DFT results

When trigonal NbSn2S6 (#162) is calculated with r2SCAN+D3(BJ), the length of lattice vector a is 6.337 Å, the lattice parameter c is 5.832 Å, the calculated density is 4.279 g/cm^3, the avg. NN distance rNN is 2.505 Å and the average interlayer spacing is 5.832 Å.
When hexagonal Ti6CoIn2 (#189) is calculated with SOGGA11, the near-Fermi-level density of states (DOS, window half-width ≈ 0.4 eV) is 1.366 states/eV per atom.
When the (100) facet of tetragonal BeHg3Te4 (#121) (15.7 Å slab) is calculated with DFT-r2SCAN (remark: doubtful: the cells may differ in a second way, such as a distortion that only some of them made, so their differences needn't come from the stated change), the surface energy σ is 0.44 J/m^2.
When orthorhombic Fe5AgPt3Ni (#25) is calculated with PET-OMat-S (machine-learned potential), the ΘD (elastic) is 383.3 K.
When the (10-10) facet of stage-1 LiC6 (11.2 Å slab) is calculated with PET-OMat-S (machine-learned potential), the surface energy σ is 3.78 J/m^2.
When substitutional Na on the Ta site (Na_Ta) (site 2 of 2) in 4Hb-TaS2 (#194) (1 out of 12) is calculated with r2SCAN+SOC, the near-Fermi-level density of states (DOS, window half-width ≈ 0.4 eV) is 0.459 states/eV per atom.
When a neutral H interstitial in CrAl (P4/nmm) (32-atom cell) is calculated with DFT (LDA), the near-Fermi-level density of states (DOS, window half-width ≈ 0.4 eV) is 0.544 states/eV per atom.
When substitutional Si on the C site (Si_C) (next to 2 Ge and 2 Sn) in monoclinic SnGe5C2 (#8) (1 out of 8) is calculated with DFT-r2SCAN, the length of lattice vector a is 12.22 Å, the cell length b is 3.758 Å, the lattice parameter c is 6.565 Å, the average nearest-neighbor distance at the 4-coordinate dopant site is 2.422 Å and the relative variation of the volume per atom is 3.817 %.
When the (100) facet of tetragonal ScAg8 (#139) (8.6 Å slab) is calculated with DFT-HSE06 (remark: doubtful: it includes the strain energy of another functional's geometry), the surface energy σ is 0.94 J/m^2.
When Ca3Ga2Ge4 (C2/m) is calculated with optPBE-vdW, the computed energy gap is 0.00 eV.
When the (100) facet of tetragonal Hf2WGa2 (#127) (10.3 Å slab) is calculated with v2-sregTM, the WF is 4.21 eV.
We ran DFT-PBEsol on trigonal Rh5Co (#164) and found that its V/N is 13.1 Å³ per atom.